DFT results

| crystal | space group | system | theory | remark | result |
|---|---|---|---|---|---|
| MoPt2Si3 | Pmc21 | neutral B interstitial, 24-atom cell, from the pure elements | vdW-DF-cx | doubtful: it includes the strain energy of another functional's geometry | formation energy E_f 1.96 eV |
| Na₃YCl₆(11-20) | R-3, rhombohedral | 7.0 Å film | PBE | - | ionization potential (IP) 7.07 eV |
| δ-MoN | P6₃mc, hexagonal | neutral vacancy on the N sublattice (VN) (site 2 of 2), 32-atom cell | PBEsol | - | electronic density of states near the Fermi level (within about 0.4 eV) 0.445 states/eV per atom |
| TiH | Fm-3m, cubic | W on the Ti site (WTi), 1 in 16 | r²SCAN | - | electronic density of states near the Fermi level (within about 0.4 eV) 0.710 states/eV per atom |